| Formula | Symmetry | Case | Theory | Remark | Result |
|---|---|---|---|---|---|
| amorphous InGaO_x (In/Ga = 1/2) | - | O atom (bonded to 1 In and 2 Ga; 3.01 Å from the defect) at interstitial H (charge +1; as a hydroxyl; nearest metals Ga at 2.4 Å, Ga at 2.5 Å, In at 2.6 Å, Ga at 2.9 Å and In at 3.3 Å) | DFT-r2SCAN | not checked against measurements; a learned potential made the glass; includes a lasting rearrangement of the glass; without the cell's charged background, about 0.2 eV higher per unit of positive charge; with the core hole its sign may differ | initial-state O 1s core-level binding energy shift relative to the O average in the defect-free film 0.23 eV; change in the atom's initial-state O 1s binding energy on introducing the defect -0.11 eV |
| reaction Co(iPr-amd)2(g) + 24 N2O(g) → Co(s) + 12 CO2(g) + 4 HCN(g) + 15 H2(g) + 24 N2(g) | - | iPr-amd: N,N'-diisopropylacetamidinate | r²SCAN+rVV10//rev-vdW-DF2 | this method missed its lab check, putting depositions too far uphill | ZPE-uncorrected reaction energy (electronic energies only) -43.87 eV; ΔG<sub>rxn</sub> (200 °C, each gas at 1 bar) -68.22 eV; ΔG<sub>rxn</sub> (300 °C, each gas at 1 bar) -72.38 eV; ΔG<sub>rxn</sub> (400 °C, each gas at 1 bar) -76.62 eV |
| cubic Cu | Fm-3m, No. 225 | cleavage fracture on a (100) plane decorated with Ge_Cu substitutional defects, Ge coverage 3.92 atoms nm⁻² or 1 per 4 primitive 1×1 cells, no net cell charge, cleavage through a 1.79 Å interlayer gap | DFT-r2SCAN | not checked against measurements | rigid ΔW<sub>sep</sub> per Ge atom (doped minus pure crystal) -0.71 eV; peak tensile stress in unrelaxed cleavage 20.8 GPa; relative change in cohesive strength (peak traction) vs. the pure crystal -11.8 % |
| gas-phase YCl<sub>3</sub> + SiCl<sub>3</sub> abstraction product complex before separation into YCl<sub>2</sub> and SiCl<sub>4</sub> | - | S = 1/2 | ωB97M-V//ωB97X-D3(BJ) | not checked against measurements | relative enthalpy at 298 K (vs. separated reactants) -71.2 kJ/mol |